| Compound | Case | Theory | Remark | Result |
|---|---|---|---|---|
| amorphous In-Ga-Zn-O (In:Ga:Zn = 2:1:2) | O atom (neighbours Ga at 1.91 Å (which has 3 O), Ga at 1.98 Å (5 O), Zn at 2.03 Å (4 O), In at 2.29 Å (6 O); 2.97 Å from the defect) at an O vacancy (charge 0; the missing O was bonded to 1 In, 1 Ga and 1 Zn; nearest metals Ga at 1.6 Å, In at 1.6 Å, Zn at 2.0 Å, In at 3.3 Å and Zn at 3.4 Å) | LAK ΔSCF on r2SCAN geometries | not checked against measurements; a learned potential made the glass | core-level O 1s binding-energy shift (relative to its element's mean in the defect-free film) 0.40 eV |
| hydroxylated m-HfO2(-111) surface with terminal OH, bridging OH and H2O coverages of 2.3, 2.3 and 2.3 nm⁻² | O atom (bonded to C, and to Hf of the surface) of intact adsorbed HCOOH, coverage 0.76 × 10¹⁴ cm⁻² | r2SCAN ΔSCF on r2SCAN+rVV10 geometries | not checked against measurements; at best metastable, as a reacted form is lower | core-level O 1s binding-energy shift (relative to O bonded to C in gaseous HCOOH) -1.48 eV; initial-state part of the O 1s shift (relative to O bonded to C in gaseous HCOOH) 0.40 eV; final-state (screening) part of the O 1s shift (relative to O bonded to C in gaseous HCOOH) -1.88 eV |
| C-type (bixbyite) In2O3(111) without adsorbates | O atom (in CHO2; bonded to C, and to In of the surface; one of 2 alike) of reacted HCOOH (split into CHO2 (on In) and H (on O)), coverage 0.56 × 10¹⁴ cm⁻² | PBEsol ΔSCF on r2SCAN+rVV10 geometries | not checked against measurements; other products may be lower | core-level O 1s binding-energy shift (relative to O bonded to C in gaseous HCOOH) -1.65 eV |
| α-cristobalite SiO2(101) with 4.9 Si-H per nm² | O atom (in HO2; bonded to H and O; donating an H bond to O) of reacted O3 (split into OH (with H from the slab, on Si) and HO2 (with H from the slab, on Si)), coverage 0.61 per nm² | r2SCAN ΔSCF on r2SCAN+rVV10 geometries | not checked against measurements; other products may be lower; less sure, as electrons probably drifted into a level that the hole pulls down | core-level O 1s binding-energy shift (relative to O bonded to 2 O in gaseous O3) -7.95 eV; final-state (screening) part of the O 1s shift (relative to O bonded to 2 O in gaseous O3) -1.49 eV |
| amorphous In-Ga-Zn-O (In:Ga:Zn = 1:4:1) | O atom (of a hydroxyl; neighbours Ga at 1.95 Å (which has 4 O), Zn at 2.23 Å (5 O), In at 2.42 Å (5 O); H at 0.984 Å; 0.98 Å from the defect) at an O vacancy holding two H (charge +2; as one H on metal and a hydroxyl; the missing O was bonded to 1 In, 1 Ga and 1 Zn; nearest metals Ga at 2.0 Å, In at 2.2 Å, Zn at 2.2 Å, Ga at 3.2 Å and Ga at 3.8 Å) | HSE06 ΔSCF on r2SCAN geometries | a learned potential made the glass; without the cell's charged background, about 0.2 eV higher per unit of positive charge | core-level O 1s binding-energy shift (relative to its element's mean in the defect-free film) 1.48 eV |
| amorphous SiO2 between TaN(001) electrodes with 4.0 more O per nm² | O atom (bonded to 1 Si at 1.66 Å and 1 Ta at 1.92 Å with an angle of 141°; 2.7 Å from the defect's centre; 2.2 Å into the amorphous SiO2 from the electrode's outer plane) at interstitial N (2.0 Å into the amorphous SiO2 from the electrode's outer plane) in a stack | LAK ΔSCF on r2SCAN geometries | atoms' shifts narrowly missed their lab check; one small model of the interface; atoms move off their sites | core-level O 1s binding-energy shift (relative to the same atom without the defect) -1.93 eV |
| amorphous Ga-Zn oxide (Ga:Zn = 5:1) | O atom (neighbours Ga at 1.84 Å (which has 4 O), Ga at 1.86 Å (4 O), Zn at 1.99 Å (4 O)), defect-free, quenched sample 4 | r2SCAN ΔSCF | not checked against measurements; a learned potential made the glass | core-level O 1s binding-energy shift (relative to its element's mean in the defect-free film) 0.24 eV |
| underdense amorphous InGaZnO4 of density 5.53 g/cm³ | O atom (neighbours Ga at 1.81 Å (which has 4 O), Ga at 1.83 Å (4 O), In at 2.26 Å (3 O); 2.77 Å from the defect) at an O vacancy with one H 2.5 Å away (charge -1; as H on metal; the missing O was bonded to 4 In; the metals nearest to the vacant site are In at 1.9 Å, In at 2.0 Å, In at 2.5 Å, In at 2.7 Å and Ga at 3.6 Å) | HSE06 ΔSCF on r2SCAN geometries | not checked against measurements; a learned potential made the glass; metals trap two of the electrons, and in HSE06 such forms are almost never as stable as charge +1; includes a lasting rearrangement of the glass; without the cell's charged background, about 0.2 eV higher per unit of positive charge | core-level O 1s binding-energy shift (relative to its element's mean in the defect-free film) 0.12 eV |